Calculated properties

clean Cu(111), butylamine adsorbed, slab cell with a surface area of 0.88 nm² / transition-state theory on rev-vdW-DF2//r2SCAN+rVV10 (remark: this method missed its lab check on desorption) / Arrhenius activation energy Ea,des for desorption of the intact molecule, T = 250 °C: 0.91 eV / base-10 logarithm of the rate constant for desorption of the intact molecule in s⁻¹ at 150 °C: 6.6 / base-10 logarithm of the rate constant for desorption of the intact molecule in s⁻¹ at 250 °C: 8.7 / base-10 logarithm of the rate constant for desorption of the intact molecule in s⁻¹ at 350 °C: 10.1 / base-10 logarithm of the rate constant for desorption of the intact molecule in s⁻¹ at 450 °C: 11.1
ionization of C4H5O4⁻ to its conjugate base C4H4O4²⁻ and H⁺ in aqueous solution, ligand, in any protonation state: succinate / ωB97M-V/SMD//B3LYP-D4 with 12 explicit outer waters plus a DLPNO-CCSD(T) correction found without them (remark: the method's mean absolute error on like measurements is 1.0 log units) / acid dissociation exponent at 25 °C: 5.4